Computed values

Compound; Symmetry; Case; Theory; Mean density of states in a window of roughly ±0.4 eV centred on EF [states/eV per atom]
CaMg6In4; P-6m2, no. 187; neutral vacancy on the Mg sublattice (11-fold site), 33-atom cell; r2SCAN+SOC; 0.347